Q: What does hybrid DFT (HSE06) give for Al$_\text{Ge}$ (next to 1 S) in SnGe$_{3}$S$_{2}$Te$_{2}$ [Pm] (site fraction 1/12)?
A: The calculated largest E$_{g}$ near the Fermi energy is 0.249 eV and the calculated E$_{gap}$ (HOMO-LUMO) is 0.000 eV.

Q: What does GW (G₀W₀@r2SCAN) give for NaScP2S6 [Fdd2]?
A: The calculated largest E$_{g}$ near the Fermi energy is 4.595 eV and the calculated E$_{gap}$ (HOMO-LUMO) is 4.595 eV.

Q: What does HISS give for HfAt$_{4}$ [P$\bar{1}$]?
A: The calculated largest E$_{g}$ near the Fermi energy is 2.734 eV and the calculated E$_{gap}$ (HOMO-LUMO) is 2.734 eV.

Q: What does hybrid DFT (HSE06) give for Si$_\text{P}$ in KInP$_{2}$S$_{7}$ [C2] (site fraction 1/6)?
A: The calculated largest E$_{g}$ near the Fermi energy is 2.944 eV and the calculated E$_{gap}$ (HOMO-LUMO) is 0.000 eV.